Q: What does RPBE ΔSCF on r²SCAN+rVV10 geometries give for a C atom (bonded to 3 H and C) of intact adsorbed BuNH2 on Ru(0001), with a quarter layer of O in hcp hollows (2×2) (coverage 0.99 per nm²) (remark: not checked against measurements; the hole is probably overscreened in this small cell)?
A: The core-level C 1s binding-energy shift (relative to C bonded to 3 H and C in gaseous BuNH2, after adding the adsorbate-free surface's work function) is -0.74 eV.

Q: What does transition-state theory on rev-vdW-DF2//r²SCAN+rVV10 give for the reaction HfCp(NMe2)3 → C11H22HfN3* + H* (by C-H scission; HfCp(NMe2)3 = (cyclopentadienyl)tris(dimethylamido)hafnium) on bare W(110) surface (1.13 nm² cell, gas at 10 Pa) (remark: this method missed its lab check on sticking probabilities; crowded by its periodic images; the adsorbed molecule has a nearly broken bond)?
A: The Arrhenius activation energy of the reaction from the adsorbed state (250 °C) is 0.81 eV and the log10 of the rate constant of the reaction from the adsorbed state in s⁻¹ (250 °C) is 3.0.

Task: estimate the harmonic transition-state theory on RPBE//rev-vdW-DF2 result for the reaction MoOCl<sub>4</sub>* + H* → MoOCl<sub>3</sub>* + HCl* on Mo(110) precovered with 10.7 H per nm² (1.12 nm² cell) (remark: an adsorbed state may be short-lived; it may split as it lands; the layer rearranges into a higher form than its reference, and a lower one may exist; only an estimate, as no saddle converged; may be too fast, as any rise to the separated fragments isn't counted).
Answer: log10 of the forward rate constant in s⁻¹ (200 °C, per site at unit coverages) -4.3, log10 of the forward rate constant in s⁻¹ (300 °C, per site at unit coverages) -0.9 and log10 of the forward rate constant in s⁻¹ (400 °C, per site at unit coverages) 1.6

Task: estimate the DFT-HSE06 result for a manganese interstitial defect in diamond cubic Si (net spin 4 μB at charge +1 and 3 μB at charge 0) (remark: the carrier changes its orbital on the way; such barriers missed their lab check, and real ones can be far lower).
Answer: Marcus capture barrier (electron capture at charge +1) 0.04 eV

Task: estimate the r²SCAN+rVV10 result for a 3-atom Cu cluster on the β-Si<sub>3</sub>N<sub>4</sub>(10-10) surface terminated by 4.5 NH<sub>2</sub> and 4.5 NH per nm² (lowest form found, unreacted with the surface) (remark: this method missed its lab check; may include a change of the surface itself; an atom lies within the surface).
Answer: energy to detach one atom as an isolated adatom 1.17 eV

Q: What does harmonic transition-state theory on RPBE//rev-vdW-DF2 give for loss of one H atom from adsorbed RuH<sub>2</sub> to the surface, forming RuH* and H*, on Al-terminated RuAl(100)?
A: The log10 of the forward rate constant in s⁻¹ (200 °C) is 1.9, the log10 of the forward rate constant in s⁻¹ (300 °C) is 4.0, the log10 of the forward rate constant in s⁻¹ (400 °C) is 5.5 and the log10 of the backward rate constant in s⁻¹ (300 °C, per site at unit coverages) is 9.8.

Q: What does DFT-r2SCAN give for an O atom (bonded to 1 In, 1 Ga and 1 Zn; 3.91 Å from the defect) at interstitial H (charge +1; as a hydroxyl; nearest metals In at 2.6 Å, Zn at 2.7 Å, Zn at 2.7 Å, Zn at 2.7 Å and Ga at 3.3 Å) in a-InGaZnO<sub>4</sub> at a low density of 5.24 g/cm³ (remark: such values missed their lab check; a learned potential made the glass)?
A: The quadrupole coupling C_Q of ¹⁷O is 3.71 MHz and the field-gradient asymmetry η is 0.36.

Q: What does DFT-PBEsol give for Si at the coincidence interface of Rh(111) with Ta-terminated WC-type TaN(0001) (one solute atom per 1.00 nm², matched at 16:13 surface cells, rotated by 13.9°, TaN strained by 1.5% and 1.5%) (remark: not checked against measurements; an idealized interface, with no sites tried inside the TaN)?
A: The segregation energy from a substitutional site in bulk Rh (negative if bound) (most stable site) is -0.03 eV.

Task: estimate the ωB97M-V//ωB97X-D3(BJ) result for the gas-phase dissociative ionization e⁻ + GeMeEt → GeMe + C2H5⁺ + 2 e⁻ (remark: not checked against measurements).
Answer: thermochemical threshold energy at 0 K 10.54 eV

Task: estimate the ωB97M-V//ωB97X-D3(BJ) result for bond cleavage in isolated Si(SiH<sub>3</sub>)F⁻ giving SiF + SiH<sub>3</sub>⁻ (remark: not checked against measurements).
Answer: dissociation energy at 0 K 2.21 eV

Task: estimate the ωB97M-V//ωB97X-D3(BJ) result for the gas-phase dissociative ionization e⁻ + Hf(OMe)3 → Hf(OMe)2⁺ + OCH3 + 2 e⁻ (remark: not checked against measurements).
Answer: thermochemical threshold energy at 0 K 11.03 eV

Task: estimate the ωB97M-V/SMD//B3LYP-D4 result for Si–O bond cleavage in Si(OH)<sub>3</sub>-OSi(OH)<sub>3</sub> (a cluster model of SiO<sub>2</sub>) by HF<sub>2</sub>⁻ in aqueous solution (1 further explicit water, etchant at 1 mol/L, associative path) (remark: this method missed its lab check; the change with temperature is unreliable; with so few waters the separated reactants lie too high, so the etchant seems too reactive).
Answer: Gibbs energy barrier at 80 °C (largest rise from the reactants or any minimum reached first) 39.2 kJ/mol and log10 of the Eyring rate per bond in s⁻¹ (80 °C, 1 mol/L of etchant) 7.1